Simulation summary

Crystal  Symmetry  System  Theory  Remark  Lowest zone-centre optic mode frequency (negative when imaginary) [cm^-1]
WSeTe  -  ultrathin sheet, +0.8% biaxial strain in its plane  SevenNet-l3i5 (machine-learned potential)  -  94.83
monoclinic Cs4AgF5  C2/m  -  SevenNet-l3i5 (machine-learned potential)  -  33.94
3C-silicon carbide  F-43m  +3% biaxial strain in the (001) plane  PBEsol  -  749.4
orthorhombic MgZnHgTe3  Imm2  -  PET-OMat-S (machine-learned potential)  -  28.36
cubic Li3Hg  Fm-3m  -  PET-OMat-S (machine-learned potential)  -  155.9
germanium selenide (GeSe)  -  ultrathin sheet, on the lattice of GeTe  LDA  -  28.93
trigonal ordered Zr0.5Ti0.5S2  P-3m1  -1.2% biaxial strain in the (0001) plane  PBE+D3(BJ)  -  40.84
gamma-copper(I) bromide  -  +1.6% uniaxial strain along [110]  LDA  doubtful: the cell may not be fully relaxed  158.1